- HfZrO4 [Pc], La on Hf's site next to N on O's site, polar orthorhombic phase, Hf and Zr in alternate (001) planes, charge 0, at a 4-fold site of O, C1 symmetry: r2SCAN N–O bond length at the defect 1.518 Å, net integrated spin magnetization 0 μ_B